Q: What does rVV10 give for C8H8O2S2 (P-1)?
A: The formation energy is -0.25 eV per atom.